4H-SiC (P63mc), Ti on Si's site next to a vacancy of C, 4H polytype, charge -1, spin 1/2, on the hexagonal site of C and the quasi-cubic site of Si, about Cs symmetry, nucleus: C with 4 Si at 1.88 to 1.90 Å, 6.33 Å from the atom with the most spin, mean of 2 alike
functional: DD-PBE0 on HSE06 geometries
isotropic ¹³C hyperfine coupling constant: 6.51 MHz
b(¹³C) (where A∥ = a + 2b): 0.87 MHz
atomic spin population (Voronoi partitioning): 0.009 electrons